GaBN2 in P-4m2 by PBEsol+D4 (remark: doubtful: the cell and its end members may not have kept one structure) → ΔE_mix vs. F-43m GaN and F-43m BN 328.2 meV/atom